Calculated properties

## GaCo$_4$Ti$_3$ (space group R$\bar{3}$m)
r2SCAN, with a core hole results
average Co 2p3/2 core-electron binding energy (CEBE) in the core-hole approach: 778.61 eV
span of 2p3/2 XPS binding energies over all cobalt sites: 0.19 eV